Calculated properties

When a free-standing (011) slab of polar orthorhombic (Pca21) Hf$_{0.5}$Zr$_{0.5}$O$_2$ with 8 cation layers (polar axis c, Hf and Zr in alternate planes, with 1 HCl taken up on each face per 37 Å² cell) is calculated with r2SCAN+rVV10 (remark: not checked against measurements; it may have no barrier to the lower form; only metastable), the cation sublattice layer spacing L1–L2 (L1 at the positive face of the polarization P) is 1.529 Å, the cation sublattice layer spacing L2–L3 (L1 at the positive face of the polarization P) is 1.938 Å, the cation sublattice layer spacing L3–L4 (L1 at the positive face of the polarization P) is 1.743 Å, the cation sublattice layer spacing L4–L5 (L1 at the positive face of the polarization P) is 1.886 Å, the cation sublattice layer spacing L5–L6 (L1 at the positive face of the polarization P) is 1.681 Å and the cation sublattice layer spacing L6–L7 (L1 at the positive face of the polarization P) is 1.937 Å.

When a free-standing (101) film of 8 cation layers cut from polar orthorhombic (Pca21) HfO2 (polar axis c, with 1 × (O replaced by N on the positive face and H⁺ added on the negative face) per 36 Å² cell) is calculated with r2SCAN+rVV10 (remark: not checked against measurements), the cation sublattice layer spacing L1–L2 (L1 at the positive face of the polarization P) is 1.686 Å, the cation sublattice layer spacing L2–L3 (L1 at the positive face of the polarization P) is 1.812 Å, the cation sublattice layer spacing L3–L4 (L1 at the positive face of the polarization P) is 1.836 Å, the cation sublattice layer spacing L4–L5 (L1 at the positive face of the polarization P) is 1.821 Å, the cation sublattice layer spacing L5–L6 (L1 at the positive face of the polarization P) is 1.785 Å and the cation sublattice layer spacing L6–L7 (L1 at the positive face of the polarization P) is 1.912 Å.

When a substrate-free ZrO$_2$ film 8 cation layers thick, cut parallel to the (110) plane of the monoclinic P21/c crystal (at +3% biaxial strain, bare) is calculated with r2SCAN+rVV10 (remark: not checked against measurements), the d_1,2 (cation layers numbered from the surface, mean of both surfaces) is 1.171 Å, the d_2,3 (cation layers numbered from the surface, mean of both surfaces) is 2.300 Å, the d_3,4 (cation layers numbered from the surface, mean of both surfaces) is 1.351 Å and the d_4,5 (cation layers numbered from the surface, mean of both surfaces) is 2.199 Å.